Simulation summary

We ran optB88-vdW on Ba3 S7 Sn2 (#139) and found that its electronic density of states near the Fermi level (within about 0.4 eV) is 0.340 states/eV per atom.
When Li1 Na1 Pb1 Se4 Zn1 (#7) is calculated with r²SCAN+rVV10+SOC, the average volume per atom is 27.2 Å³/atom.